bare SrO-terminated tetragonal SrTiO3(001), etch step CF4(g) → CF3 (on 1 O and 1 Sr) + F (on 4 Sr and 1 Ti), with the surface's Ti-O, Sr-O and Sr-O parted (CF4 breaking its C-F bond), lateral cell area of 1.21 nm² | r²SCAN+rVV10 | Bader charge of the reacting Sr atom at the transition state 1.63 e | Bader charge of the reacting O atom at the transition state -1.24 e | Bader charge of the reacting C atom at the transition state 2.14 e | Bader charge of the reacting F atom at the transition state -0.64 e